Calculated properties

formula	space group	system	theory	result	expt.
ScCoSi2	Cmcm	-	r²SCAN	D_calc 4.85 g/cm^3; E_coh per atom 5.21 eV/atom; DOS at E_F 0.235 per eV per atom	-
Cs3RbAu4	Pm-3m	-	GGA-PBE	D_calc 5.30 g/cm^3; energy relative to competing phases 13 meV/atom; E_coh per atom 2.18 eV/atom	-
Li7N2Cl	R3m	-	r²SCAN	D_calc 1.64 g/cm^3; energy relative to competing phases 53 meV/atom; E_coh per atom 2.92 eV/atom	-
Tl3FeCl5	I4/mcm	-	r²SCAN	D_calc 5.49 g/cm^3; energy relative to competing phases 11 meV/atom; E_coh per atom 3.09 eV/atom	-
Mg2Rh	I4/mmm	-	GGA-PBE	D_calc 4.84 g/cm^3; E_coh per atom 3.31 eV/atom; DOS at E_F 0.33 per eV per atom	-
AlNbSe4I4	P-1	-	r²SCAN+rVV10	D_calc 4.48 g/cm^3; energy relative to competing phases 38 meV/atom; E_coh per atom 3.32 eV/atom; DOS at E_F 0.39 per eV per atom	-
SrLaTi2O6	Imm2	-	r²SCAN+U	D_calc 5.72 g/cm^3; energy relative to competing phases 10 meV/atom; DOS at E_F 0.20 per eV per atom	-
NaGaMo2O8	P-3m1	-	r²SCAN	D_calc 3.97 g/cm^3; E_coh per atom 5.28 eV/atom	-
MgSb2O4	P42/mbc	-	r²SCAN+rVV10	D_calc 5.22 g/cm^3; E_coh per atom 4.64 eV/atom	density 5.09 g/cm³
Na4BeN2	R-3m	-	r²SCAN	D_calc 2.11 g/cm^3; energy relative to competing phases 91 meV/atom; E_coh per atom 2.78 eV/atom	-
PuAsS	P4/nmm	-	r²SCAN	D_calc 9.09 g/cm^3; energy relative to competing phases -91 meV/atom; E_coh per atom 4.65 eV/atom; DOS at E_F 0.17 per eV per atom	-
Sr2CrNbO6	Fm-3m	-	r²SCAN+rVV10	D_calc 5.69 g/cm^3; energy relative to competing phases -89 meV/atom; E_coh per atom 6.30 eV/atom	-
MgNiO2	P4/mmm	-	r²SCAN+U+rVV10	D_calc 5.24 g/cm^3; energy relative to competing phases -5 meV/atom	-
LiIrBeSi	F-43m	-	GGA-PBE	D_calc 8.45 g/cm^3; energy relative to competing phases 14 meV/atom; E_coh per atom 4.81 eV/atom; DOS at E_F 0.42 per eV per atom	-
antiperovskite La3PbC	-	-	r²SCAN	D_calc 7.34 g/cm^3; energy relative to competing phases -48 meV/atom; E_coh per atom 5.03 eV/atom; DOS at E_F 0.49 per eV per atom	-
ZrTi2Sn	P42/mmc	-	r²SCAN	D_calc 6.43 g/cm^3; E_coh per atom 4.91 eV/atom; DOS at E_F 0.70 per eV per atom	-
SiO2 (silica)	Cmcm	-	GGA-PBE	D_calc 3.50 g/cm^3; energy relative to competing phases 315 meV/atom; E_coh per atom 6.07 eV/atom	SiO2 (phase not stated): density 2.6 g/cm³ (298 K), cohesive energy 433 kcal/mol
PbCl2 (lead chloride)	P63mc	-	r²SCAN+rVV10	D_calc 5.49 g/cm^3; energy relative to competing phases 80 meV/atom; E_coh per atom 3.29 eV/atom	PbCl2 (Pnma): density 5.85 g/cm³ (specific gravity), cohesive energy 797.8 kJ/mol (298 K)
Fe4Ni3H3	R3	-	r²SCAN	D_calc 7.85 g/cm^3; energy relative to competing phases 93 meV/atom; E_coh per atom 3.94 eV/atom; DOS at E_F 0.73 per eV per atom	-
ScF3 (scandium fluoride)	P63/mmc	no spin	r²SCAN+rVV10	D_calc 2.79 g/cm^3; E_coh per atom 5.70 eV/atom	ScF3 (Pm-3m): density 2.5 g/cm³, cohesive energy 5.86 eV per atom (heats of formation)
Ca2CrRuO6	P21/c	-	r²SCAN+rVV10	D_calc 5.02 g/cm^3; energy relative to competing phases -55 meV/atom; E_coh per atom 5.69 eV/atom	-
LiAlC	F-43m	-	r²SCAN+rVV10	D_calc 2.61 g/cm^3; energy relative to competing phases 27 meV/atom; E_coh per atom 4.57 eV/atom	-
UO2Cl2	R-3	-	r²SCAN+U	D_calc 4.14 g/cm^3; energy relative to competing phases 42 meV/atom	UO2Cl2 (Pnma): density 5.43 g/cm³
TiOBr	Pmmn	-	r²SCAN+rVV10	D_calc 4.28 g/cm^3; E_coh per atom 5.50 eV/atom	density 4.24 g/cm³ (orthorhombic, X-ray diffraction)
KNiF4	R-3	-	r²SCAN+U	D_calc 3.49 g/cm^3; energy relative to competing phases 83 meV/atom	-
TiTa2N2	R-3m	-	r²SCAN	D_calc 12.32 g/cm^3; energy relative to competing phases 54 meV/atom; E_coh per atom 7.38 eV/atom; DOS at E_F 0.42 per eV per atom	-
Li3Sr5Ag	I4mm	-	GGA-PBE	D_calc 2.77 g/cm^3; energy relative to competing phases 37 meV/atom; E_coh per atom 1.76 eV/atom; DOS at E_F 1.05 per eV per atom	-
Ti3Tc	Fm-3m	-	r²SCAN	D_calc 6.28 g/cm^3; E_coh per atom 5.32 eV/atom; DOS at E_F 1.07 per eV per atom	-
Ca2FeMoO6	R3	-	r²SCAN	D_calc 4.72 g/cm^3; energy relative to competing phases 32 meV/atom; E_coh per atom 5.71 eV/atom; DOS at E_F 0.19 per eV per atom	-
Sr2MnZrO6	Fm-3m	-	r²SCAN+U	D_calc 5.58 g/cm^3	-
Ca2ZnGe	Fm-3m	-	r²SCAN	D_calc 3.81 g/cm^3; energy relative to competing phases 90 meV/atom; E_coh per atom 2.89 eV/atom; DOS at E_F 0.15 per eV per atom	-
HfAuGa	P-6m2	-	GGA-PBE	D_calc 13.31 g/cm^3; energy relative to competing phases -5 meV/atom; E_coh per atom 4.54 eV/atom; DOS at E_F 0.31 per eV per atom	-